crystal & symmetry & case & method & remark & result \\
\hline
gaseous SiH3(OAc) & - & name: (acetato)silane & binary-encounter-Bethe (BEB) theory on G0W0 levels//ωB97X-D3(BJ) & not checked against measurements & total electron-impact ionization cross section at 100 eV 11.5 Å²; total electron-impact ionization cross section at 200 eV 9.39 Å²; total electron-impact ionization cross section at 500 eV 5.62 Å²; total electron-impact ionization cross section at 1000 eV 3.44 Å² \\
monoclinic zirconium(IV) oxide & P21/c, monoclinic & Ge-Si pair (GeZr–SiZr), charge -1, spin 1/2, about C1 symmetry, nucleus: O with 1 Ge at 1.82 Å and 2 Zr at 2.11 to 2.18 Å, 1.82 Å from the atom with the most spin & DFT-HSE06 & this charge is never the stable one & isotropic ¹⁷O hyperfine coupling a -47.0 MHz; axial ¹⁷O hyperfine coupling b (A∥ = a + 2b) -10.5 MHz; quadrupole coupling eQVzz/h of ¹⁷O -4.85 MHz; field-gradient asymmetry η 0.33; net spin on the atom (in its Voronoi cell) 0.062 electrons; net s spin on the atom (in its PAW sphere) 0.006 electrons \\
2H-MoTe2 & P63/mmc & Sn on Mo's site & r²SCAN+rVV10 with HSE06 band edges & - & highest stable charge 1 e \\
single Cu adatom on graphene with its in-plane lattice constant expanded by 1.5% in both directions & - & - & DFT-PBEsol & the same calculation in r2SCAN+rVV10 missed its lab check on metal adatoms & adsorption energy from the free atom (negative if bound) -0.616 eV \\
o-hafnium(IV) oxide & Pca21, orthorhombic & C-Mg pair (CO–MgHf), charge +1, at a 3-fold site of O, C1 symmetry, local vibrational mode: the highest of 2 & PBEsol at r²SCAN's lattice & its lab check passed, but had no case like this & harmonic wavenumber 1081 cm-1 \\
wurtzite zinc monoxide & P63mc, hexagonal & Sn-vacancy pair (SnZn–VZn), most favourable atomic arrangement for each defect charge & DFT-HSE06 & not checked against measurements & relaxation volume (charge +2, Fermi level at the valence band top) 12.9 Å³; relaxation volume (charge +2, Fermi level at the conduction band bottom) 18.1 Å³; slope of the formation energy with tensile biaxial strain in the (001) plane (charge +2, Fermi level at the valence band top) -218 meV/%; slope of the formation energy with tensile strain under uniaxial stress along [100] (charge +2, Fermi level at the valence band top, minimum over orientations) -64 meV/%; slope of the formation energy with tensile strain under uniaxial stress along [100] (charge +2, Fermi level at the valence band top, maximum over orientations) -60 meV/% \\
cubic gallium monoarsenide & - & N-Si pair (NAs–SiGa), charge 0, spin 1/2, about Cs symmetry, nucleus: Ga with 4 As at 2.44 to 2.51 Å, 4.3 Å from the atom with the most spin, mean of 2 alike & r²SCAN on HSE06 geometries & this charge is never the stable one; probably depends on the cell's size; rough, as it's sensitive to the k-mesh; the isotropic part lacks core polarization; in a test radical the isotropic part was over 25% off the all-electron value & isotropic ⁶⁹Ga hyperfine coupling a 219 MHz; axial ⁶⁹Ga hyperfine coupling b (A∥ = a + 2b) 4.73 MHz \\
Pca21 HfO2 with N replacing 1.56% of the anions and H replacing 1.56% of the anions & - & unstressed, Hf32O62NH simulation cell, uniform polarization switching through a tetragonal intermediate structure & HSE06 on r²SCAN+rVV10 geometries & - & computed band gap (at the transition state) 5.73 eV \\
a-TiSi2O6 & - & one NO molecule, at one cell's bottleneck, in a ring of 3 Ti, 4 Si and 7 O atoms, centred 2.12 Å from the nearest atom of the undisturbed glass, closest contact O to O 2.47 Å & r²SCAN on r²SCAN+rVV10 geometries & not checked against measurements; a learned potential made the glass; the search can miss sites where the gas takes an electron or reacts; the top is approximate, as no saddle converged & barrier to permeation (highest point of the easiest path through the glass, relative to the free gas) 1.06 eV; barrier to diffusion (highest point of the easiest path through the glass, relative to the lowest site) 1.27 eV \\
TiF4 on H-precovered (8.8 nm⁻²) Al-terminated γ-TiAl(110) & - & supercell area of 1.37 nm² & optB88-vdW//rev-vdW-DF2 & the same calculation in rev-vdW-DF2 missed its lab check on clean surfaces & adsorption energy (negative if bound) -2.88 eV; change in adsorption energy from the clean surface (positive if weaker) -0.22 eV \\
lone Pd adatom on bare anatase TiO2(101) & - & - & DFT-PBEsol & the same calculation in r2SCAN+rVV10 missed its lab check on barriers & hopping diffusion barrier in the easiest direction 0.594 eV; hopping diffusion barrier in the second easiest direction 0.673 eV \\
beta-trisilicon tetranitride & P63/m, hexagonal & Se replacing N (SeN), charge -2, spin 1/2, on the N site with 3 Si at a mean 1.74 Å, about C1 symmetry, nucleus: Si with 3 N at 1.78 to 1.85 Å and 1 Si at 2.45 Å, 3.03 Å from the atom with the most spin & DFT-HSE06 & this charge is never the stable one & net spin on the atom (in its Voronoi cell) 0.087 electrons; net s spin on the atom (in its PAW sphere) -0.002 electrons; net p spin on the atom (in its PAW sphere) 0.013 electrons; net d spin on the atom (in its PAW sphere) 0.015 electrons \\
reaction Ni(tmeda)Cl2* → NiCl2* + tmeda* on Ni/Si-terminated NiSi(111) precovered with 5.2 CH3 per nm² & - & 1.54 nm² cell, tmeda: tetramethylethylenediamine & rev-vdW-DF2 & this method missed its lab check on clean surfaces' barriers; DFT didn't follow the whole path & activation barrier from the adsorbed reactant 0.92 eV; energy of the transition state relative to the gas-phase reactant 0.31 eV \\
germanium-I & - & S-F pair (S_Ge–F_i), at the measured lattice, charge +1, C3v symmetry, local vibrational mode: the only one, mainly a stretch of Ge-F & DFT-r2SCAN & the cell may be too small & harmonic wavenumber 465 cm-1; harmonic wavenumber (64-site cell, one k-point) 454 cm-1 \\
amorphous In-Ga-Zn oxide (In:Ga:Zn = 2:3:1) & - & Ga atom (bonded to 4 O; 3.81 Å from the defect) at an O vacancy holding one H (charge +1; as H on metal; the missing O was bonded to 2 Ga and 1 Zn; nearest metals Ga at 1.7 Å, Zn at 2.2 Å, Ga at 2.2 Å, Zn at 2.8 Å and Ga at 3.2 Å) & HSE06 on r²SCAN geometries & such values missed their lab check; a learned potential made the glass; includes a lasting rearrangement of the glass & quadrupole coupling C_Q of ⁷¹Ga 21.6 MHz \\
the reaction Cu(hfac)(cod)* → Cu(cyclo[CCH2CH2CHCHCH2CH2CH])(hfac)* + H* on Al-terminated θ-CuAl2(001) & - & cod: 1,5-cyclooctadiene, hfac: hexafluoroacetylacetonate & harmonic transition-state theory on rev-vdW-DF2 & this method missed its lab check on barriers; a bond is so stretched that an adsorbate may be little more than its pieces; a lower path, on which other bonds change too, may exist; it probably has a faster way to split & log10 of the forward rate constant in s⁻¹ (200 °C) -1.1; log10 of the forward rate constant in s⁻¹ (300 °C) 1.3; log10 of the forward rate constant in s⁻¹ (400 °C) 3.0 \\
substitutional Ti on Rh sites at the RhAl(110)/O-terminated α-quartz SiO2(0001) coincidence interface & - & one impurity atom per 1.25 nm², near-coincidence match of 10:6 surface cells, in-plane rotation 0°, misfit accommodated by straining SiO2 0.9% and -1.1% & RPBE & not checked against measurements; an idealized interface, with no sites tried inside the SiO2; the partner has distorted & segregation energy from a substitutional site in bulk RhAl (negative if bound) (most stable site) -4.43 eV \\
ordered Hf0.5Zr0.5O2 & Pc, monoclinic & N interstitial (N_i), spin state with total moment 1 μB for defect charge +4 and 0 μB for defect charge +3, metastable form of the defect at charge +3 & DD-r²SCAN & one charge is never the lowest (negative U); an unsure charge correction; such values missed their lab check & vertical emission energy if radiative (electron capture at charge +4) 3.34 eV \\
wurtzite AlN & P63mc & B on Al's site next to Hf on Al's site, charge 0, spin 1/2, about C1 symmetry, nucleus: B with 4 N at 1.58 to 1.71 Å, part of the defect, 3.16 Å from the atom with the most spin & PBEsol on HSE06 geometries & - & isotropic ¹¹B hyperfine coupling a 57.7 MHz; axial ¹¹B hyperfine coupling b (A∥ = a + 2b) 2.44 MHz; quadrupole coupling eQVzz/h of ¹¹B -0.52 MHz; net spin on the atom (in its Voronoi cell) 0.029 electrons \\
a-Nb2O5 & - & one N2 molecule, lowest-energy solute site in one amorphous cell, centred 2.77 Å from the nearest atom of the solute-free host, minimum solute–host separation r(N–Nb) = 2.60 Å & PBE0-D3(BJ) on r²SCAN+rVV10 geometries & not checked against measurements; a learned potential made the glass & solution energy (from the free gas, negative if bound) -0.36 eV \\
C-substituted Si3Ge (P-4m2, 1.04% of Si atoms replaced, dopant density 3.8×10²⁰ cm⁻³) & - & ordered-alloy host, neutral dopant superlattice, 4 Si nearest neighbors, lattice fixed at the undoped r2SCAN value, -42m site, without SOC & DFT-r2SCAN & not checked against measurements; another form is close in energy, and other methods may prefer it & band velocity relative to the undoped band's (corrected for the array's band folding, conduction band, at the level that one electron per dopant would reach) 1.02; spectral weight kept by the unfolded band (conduction band, at the level that one electron per dopant would reach) 96 %; share of the band on C (conduction band, at the level that one electron per dopant would reach) 0.1 %; share of the band on the replaced atom before doping (conduction band, at the level that one electron per dopant would reach) 0.3 % \\
I-precovered Mo(321) (5.4 I per nm²) with adsorbed CHOH & - & supercell area of 1.11 nm² & rev-vdW-DF2 & this method missed its lab check on clean surfaces & formation energy (against CH4(g), H2O(g) and H2(g)) 1.75 eV; change in adsorption energy from the clean surface (positive if weaker) 0.84 eV \\
amorphous In-Ga-Zn oxide (In:Ga:Zn = 3:2:1) & - & Ga atom (neighbours O at 1.83, 1.83, 1.86 and 1.92 Å; nearest metal Zn at 2.90 Å; 2.47 Å from the defect) at interstitial H (charge +1; as a hydroxyl; nearest metals Ga at 2.5 Å, In at 2.6 Å, Ga at 2.6 Å, In at 2.7 Å and In at 2.8 Å) & LAK ΔSCF on r²SCAN geometries & not checked against measurements; a learned potential made the glass; without the cell's charged background, about 0.2 eV higher per unit of positive charge & core-level Ga 2p binding-energy shift (relative to its element's mean in the defect-free film) -0.08 eV \\
bare Ru(0001) & - & band of the C-C stretch of CH bonded to two C and Ru (mixed with the bend of CH bonded to two C and Ru; the higher in wavenumber of 2 such; one mode per cell) at the reacting site before the step C5H5* + H* → CpH (earlier: CpH dissociates at a bond to H), 1.0 nm² cell & rev-vdW-DF2 & - & mean length of the stretching bonds 1.457 Å \\